DFT results

[HSE06] HfZrO4 (space group Pc), silicon at the hafnium position complexed with nitrogen at the oxygen position (Si_Hf–N_O), polar orthorhombic phase, Hf and Zr in alternate (001) planes, charge +2, spin 1/2, on the O site with 2 Hf and 2 Zr at a mean 2.19 Å, about C1 symmetry, nucleus: Si with 3 O at 1.64 to 1.66 Å and 1 N at 1.81 Å, part of the defect, 1.81 Å from the atom with the most spin (remark: the isotropic part lacks core polarization): ²⁹Si isotropic hyperfine coupling constant = 27.0 MHz, anisotropic part b of the silicon-29 hyperfine interaction (where A∥ = a + 2b) = 0.71 MHz
[PBEsol on HSE06 geometries] diamond cubic Si, oxygen at an interstitial site complexed with a substitutional selenium dopant (O_i–Se_Si), charge +1, spin 1/2, about Cs symmetry, nucleus: Si with 3 Si at 2.34 Å and 1 Se at 2.43 Å, 4.22 Å from the atom with the most spin (remark: probably depends on the cell's size; the isotropic part lacks core polarization): ²⁹Si isotropic hyperfine coupling constant = -5.67 MHz, anisotropic part b of the silicon-29 hyperfine interaction (where A∥ = a + 2b) = -5.78 MHz
[PBEsol on HSE06 geometries] 4H-SiC (space group P6_3mc), vacant carbon site complexed with scandium at the silicon position (Va_C–Sc_Si), 4H polytype, charge 0, spin 1/2, on the hexagonal site of C and the quasi-cubic site of Si, about Cs symmetry, nucleus: Si with 4 C at 1.88 to 1.91 Å, 3.0 Å from the atom with the most spin (remark: the isotropic part lacks core polarization): ²⁹Si isotropic hyperfine coupling constant = -27.7 MHz, anisotropic part b of the silicon-29 hyperfine interaction (where A∥ = a + 2b) = -3.01 MHz
[HSE06] alpha-quartz SiO2, zirconium at the silicon position complexed with tin at the silicon position (Zr_Si–Sn_Si), charge +1, spin 1/2, about C1 symmetry, nucleus: Si with 4 O at 1.60 to 1.61 Å, 3.38 Å from the atom with the most spin (remark: the isotropic part lacks core polarization): ²⁹Si isotropic hyperfine coupling constant = 1.25 MHz, anisotropic part b of the silicon-29 hyperfine interaction (where A∥ = a + 2b) = -0.39 MHz
[HSE06] beta-Si3N4, scandium at the silicon position (Sc_Si), charge 0, spin 1/2, about Cs symmetry, nucleus: Si with 4 N at 1.71 to 1.74 Å, 1.74 Å from the atom with the most spin, the higher in isotropic coupling's size of 2 such (remark: the isotropic part lacks core polarization): ²⁹Si isotropic hyperfine coupling constant = 25.7 MHz, anisotropic part b of the silicon-29 hyperfine interaction (where A∥ = a + 2b) = -0.23 MHz
[HSE06] Si2N2O (space group Cmc21), Cr on Si's site, charge -2, spin 2, about C1 symmetry, nucleus: Si with 1 O at 1.65 Å and 3 N at 1.65 to 1.76 Å, 3.03 Å from the atom with the most spin (remark: the isotropic part lacks core polarization): ²⁹Si isotropic hyperfine coupling constant = -5.37 MHz, anisotropic part b of the silicon-29 hyperfine interaction (where A∥ = a + 2b) = -0.48 MHz
[DD-PBE0 on HSE06 geometries] zincblende SiGe (space group F-43m), platinum at the silicon position (Pt_Si), an ordered alloy, charge +1, spin 1/2, about C3v symmetry, nucleus: Si with 4 Ge at 2.40 Å, 7.8 Å from the atom with the most spin, mean of 3 alike (remark: sensitive to the k-mesh; the isotropic part lacks core polarization): ²⁹Si isotropic hyperfine coupling constant = -5.45 MHz, anisotropic part b of the silicon-29 hyperfine interaction (where A∥ = a + 2b) = -1.66 MHz